r²SCAN run on cubic Ca₁₂Au₆Al (#204) finished: states at the Fermi level = 0.75 per eV per atom
r²SCAN run on hexagonal Y₃CrAl₃Si₂ (#189) finished: mean Bader basin volume (Y) = 15.8 Å³, mean Bader basin volume (Cr) = 20.6 Å³, mean Bader basin volume (Al) = 16.2 Å³, mean Bader basin volume (Si) = 29.9 Å³
r2SCAN shifted to the HSE06 gap run on monoclinic Sr₃Y₂UN₆ (#12) finished: refractive index at 589 nm (perpendicular to the ab plane) = 2.74, refractive index at 589 nm (along a) = 2.88, refractive index at 589 nm (along b) = 2.89
r2SCAN+rVV10 run on trigonal RbLiSeCl₆ (#149) finished: electron mass (in the ab plane) = 5.9 m_e, electron mass (along c) = 2.9 m_e
r2SCAN+rVV10 run on rhombohedral TlGdSeS (#160) finished: electron mass (in the ab plane) = 1.6 m_e, electron mass (along c) = 1.3 m_e
r²SCAN run on AgCuSbS4 (Imma) finished: states at Fermi level with spin-orbit coupling = 0.11 per eV per atom
r²SCAN run on tetragonal PrCo₂P₂ (#139) finished: shear modulus = 66.1 GPa, Young's modulus = 166 GPa, Poisson ratio = 0.25, density = 6.91 g/cm³, hydrostatic bulk modulus = 96.8 GPa, universal anisotropy index = 3.0
HSE06 run on trigonal CaCePt₂As₂ (#164) finished: calculated band gap = 0.00 eV
r²SCAN run on tetragonal Ca₂Pd₄ZnGe₃ (#115) finished: reflectance (450 nm) = 54 %, reflectance (550 nm) = 62 %, reflectance (633 nm) = 67 %, reflectance (650 nm) = 68 %
r²SCAN run on tetragonal Sc₄Ir₅Al (#123), 193Ir Mössbauer spectrum finished: mean isomer shift against Ir metal = 0.70 mm/s
r2SCAN+rVV10 run on monoclinic SrYCuSe₃ (#11) finished: distance to the next valence band = 0.20 eV
r²SCAN run on monoclinic SrMg₃(P₂O₇)₂ (#14) finished: electron density of states mass = 0.49 m_e, effective density of conduction states at 300 K = 8.6e+18 per cm³, distance to the next conduction band = 1.56 eV, hole mass = 10 m_e, hole density of states mass = 8.5 m_e, effective density of valence states at 300 K = 6.3e+20 per cm³
HSE06 run on rhombohedral CoIn₂SnO₆ (#146) finished: calculated band gap = 2.15 eV
r2SCAN+rVV10 run on orthorhombic Fr₂LiAlBi₂ (#72) finished: energy of formation = -0.51 eV per atom
r²SCAN run on rhombohedral Ca₃Ni₇Cu₂ (#166) finished: volume = 14.4 Å³ per atom
r2SCAN+rVV10 run on triclinic LiH₄IO₆·H₂O (#2) finished: mean Bader basin volume (Li) = 3.0 Å³, mean Bader basin volume (H) = 1.6 Å³, mean Bader basin volume (I) = 8.5 Å³, mean Bader basin volume (O) = 15.7 Å³